Formula  Case  Theory  Remark  ΔE‡ relative to the separated reactants [eV]  ETS − EIS, with the adsorbed state as initial state (IS) [eV]  Transition-state destabilization by the inhibitor (positive if raised), inhibited minus uninhibited surface at their respective best sites [eV]
a-SiO2 with a surface OH coverage of 4.1 per nm²  reaction O-H* + Ru(dmpd)2 → O-Ru(dmpd)* + Hdmpd (Ru(dmpd)2 = bis(2,4-dimethylpentadienyl)ruthenium) at a full inhibitor layer of acetic acid (bound by AcOH + OH* → C2H3O2* + H2O; 3.4 per nm²), less one molecule per cell,, A = 1.45 nm² per cell  HSE06-D3(BJ)//r2SCAN+rVV10  not checked against measurements; a lower path may exist; a spectator ligand has slipped on or left its metal; an unconfirmed saddle; one patch of a glass that a learned potential made; the slab has a lower form  1.37  2.23  1.19